Calculated properties

Crystal; Symmetry; Case; Functional; Remark; E_form [eV]
CdZn5S6; P3m1; neutral Zn vacancy (site 3 of 5), 36-atom cell, from the pure elements; PBE+D3; doubtful: it includes the strain energy of another functional's geometry; 4.05
HfZrH4; C2/m; neutral N interstitial, 24-atom cell, from the pure elements; GGA-PBE; -; 0.14
Ti₂CoNiSi₈; Cmmm, #65; neutral Siᵢ, 24-atom supercell, referenced to the pure elements; r²SCAN; -; 0.36
NaCl-type SrS; -; neutral Hᵢ, 32-site supercell, μ_S at the S-rich limit; GGA-PBEsol; doubtful: it includes the strain energy of another functional's geometry; 1.75
ZrTi₄N₅; R3̄m, #166; neutral V(Zr), 40-atom supercell, referenced to the pure elements; GGA-PBEsol; -; 2.92
open-framework Si (Si24); Cmcm; neutral Si interstitial, 36-atom cell, from the pure elements; MEAM (force field); -; 2.02
Mg₃As₂; P4₂/nmc, #137; neutral V(As) (site 1 of 3), 40-site supercell, μ_Mg at the Mg-rich limit; GGA-PBEsol; -; 2.03
CdHg₂SeTe₂; P3m1, #156; neutral V(Hg) (next to 1 Se and 3 Te), 24-atom supercell, referenced to the pure elements; r²SCAN; doubtful: it includes the strain energy of another functional's geometry; 1.48
Ba₅Al₅Pb; P6̄m2, #187; neutral V(Al) (4-fold site), 33-atom supercell, referenced to the pure elements; GGA-PBE; -; 1.43
ThSiO₄; I4₁/amd, #141; neutral V(Th), 36-atom supercell, referenced to the pure elements; r²SCAN; -; 20.15
Sn₂CGe; R3m, #160; neutral V(Ge), 28-atom supercell, referenced to the pure elements; PET-OMAD-S (machine-learned potential); -; -0.37
MgAl₂; Cmmm, #65; neutral Bᵢ, 36-site supercell, μ_Mg at the Mg-rich limit; GGA-PBE; -; 0.95
stishovite (SiO2); P42/mnm; neutral H interstitial, 24-atom cell, Si-rich; SevenNet-l3i5 (machine-learned potential); -; 1.74
SnSi₄C₅; R3m, #160; neutral V(C) (site 4 of 5), 30-atom supercell, referenced to the pure elements; PET-OMAD-S (machine-learned potential); -; -0.74
GeSi2N4; Pm; neutral Si vacancy (site 4 of 4), 28-atom cell, from the pure elements; PET-OMat-S+D3(BJ) (machine-learned potential); -; 11.40
HfTiN₂; P2/m, #10; neutral V(Ti) (site 2 of 2), 24-atom supercell, referenced to the pure elements; SevenNet-0 (machine-learned potential); -; 2.97